Computed values

[r²SCAN+rVV10] orthorhombic YCrS3(100) slab in Pnma, No. 62: specific surface energy = 1.09 J m-2
[r2SCAN meta-GGA] Ba2Co3O6(O2) in I-42m, (100) surface (remark: perhaps lowered by a distortion): specific surface energy = 0.62 J m-2
[r²SCAN+rVV10] rhombohedral Rb2HgP(10-11) slab in R-3m, No. 166: specific surface energy = 0.25 J m-2
[r2SCAN meta-GGA] cubic FrRbKAs(100) slab in F-43m, No. 216: specific surface energy = 0.18 J m-2
[r²SCAN+rVV10] tetragonal Cs2FeVSe4(102) slab in P4_222, No. 93 (remark: may be polar): specific surface energy = 0.46 J m-2
[r2SCAN meta-GGA] tetragonal Fe4CoSiB2(114) slab in I4/mcm, No. 140: specific surface energy = 2.34 J m-2
[DFT (PBEsol)] orthorhombic VNiGe(210) slab in Pnma, No. 62, no spin: specific surface energy = 1.93 J m-2
[r2SCAN meta-GGA] Mn4CoAu in P42/mmc, (001) surface: specific surface energy = 1.45 J m-2
[r2SCAN meta-GGA] Ba3Ti6Ta2O21 in P63/mcm, (10-11) surface: specific surface energy = 0.89 J m-2
[r²SCAN+rVV10] cubic MgMo3Co4Ge4(110) slab in P-43m, No. 215, no spin: specific surface energy = 2.64 J m-2
[r2SCAN meta-GGA] monoclinic Li15Mn4O(PO4)3P4(001) slab in P2, No. 3: specific surface energy = 0.65 J m-2
[r²SCAN+rVV10] orthorhombic K2Sn2Se3(011) slab in Pmmn, No. 59 (remark: perhaps lowered by a distortion): specific surface energy = 0.20 J m-2
[r²SCAN+rVV10] tetragonal AgMn2InTe4(101) slab in I-42m, No. 121: specific surface energy = 0.54 J m-2
[r2SCAN meta-GGA] tetragonal RuWO4(110) slab in P-42_1m, No. 113: specific surface energy = 1.18 J m-2
[r2SCAN meta-GGA] monoclinic V3O4(010) slab in P2/c, No. 13: specific surface energy = 1.44 J m-2
[r2SCAN meta-GGA] monoclinic B4C(011) slab in Cc, No. 9 (remark: may be polar): specific surface energy = 3.42 J m-2
[r2SCAN meta-GGA] orthorhombic Cs2MgAu4(111) slab in Pnma, No. 62 (remark: perhaps lowered by a distortion): specific surface energy = 0.31 J m-2
[r2SCAN meta-GGA] hexagonal Mn5FeGe3(10-10) slab in P6_3/mcm, No. 193: specific surface energy = 1.07 J m-2
[r2SCAN meta-GGA] hexagonal Hf2Mn3Si(11-22) slab in P6_3/mmc, No. 194: specific surface energy = 2.15 J m-2
[r2SCAN meta-GGA] monoclinic BaCu2S2(110) slab in P2_1/c, No. 14: specific surface energy = 0.47 J m-2
[r²SCAN+rVV10] tetragonal CuFe2O2F4(101) slab in P4_2/mnm, No. 136: specific surface energy = 1.02 J m-2
[r2SCAN meta-GGA] Ca3N2 in Ia-3, (332) surface (remark: may be polar): specific surface energy = 0.89 J m-2
[r2SCAN meta-GGA] NiTi6N7 in P21/m, (001) surface: specific surface energy = 1.16 J m-2
[r2SCAN meta-GGA] rhombohedral CaPtW3O12(01-12) slab in R-3, No. 148: specific surface energy = 0.53 J m-2
[r2SCAN meta-GGA] rhombohedral V12Cu3Ga4AlN4(12-32) slab in R3, No. 146: specific surface energy = 2.60 J m-2
[r2SCAN meta-GGA] rhombohedral Li2Co(11-20) slab in R-3m, No. 166: specific surface energy = 0.32 J m-2
[r²SCAN+rVV10] monoclinic Cd3SeS2(010) slab in Cc, No. 9: specific surface energy = 0.52 J m-2
[r2SCAN meta-GGA] orthorhombic Mg2Ni2H(110) slab in Cmce, No. 64, no spin: specific surface energy = 1.31 J m-2
[r²SCAN+D4] monoclinic Nb2WO5I6(60-1) slab in C2, No. 5: specific surface energy = 0.15 J m-2
[r2SCAN meta-GGA] rhombohedral BiGaO3(11-20) slab in R3c, No. 161: specific surface energy = 1.07 J m-2
[r2SCAN meta-GGA] Cr2GeC MAX phase(20-21) slab: specific surface energy = 1.68 J m-2
[DFT (PBEsol)] Ti2Fe2GaC3 in P63/mmc, (0001) surface, no spin: specific surface energy = 2.17 J m-2